Calculated properties

Formula & Case & Theory & Remark & Intensity-weighted average harmonic wavenumber [cm⁻¹] \\
\hline
OH-terminated α-cristobalite SiO$_{2}$(101) with 4.9 single Si-OH groups per nm² & band of the rock of CH3 bonded to O (4 modes per cell) at the reacting site after the step O-Hf(OMe)3* + H2S → O-Hf(OMe)2(SH)* + MeOH (earlier: Hf(OMe)4 monomer binds at O-H and loses OMe as MeOH), supercell cross-section 1.6 nm² & GGA-PBEsol & such values missed their lab check in r2SCAN+rVV10; the product may have lower forms & 1133 \\